DFT results

Q: What does GGA-PBEsol give for monoclinic Ta2Hf2Mo3ZrC4N4 in C2/m, no. 12 (remark: doubtful: the cell and its end members may not have kept one structure)?
A: The ΔE_mix vs. C2/m Zr2HfTaC2N2 and C2/m Mo2HfTaC2N2 is 0.312 meV/atom.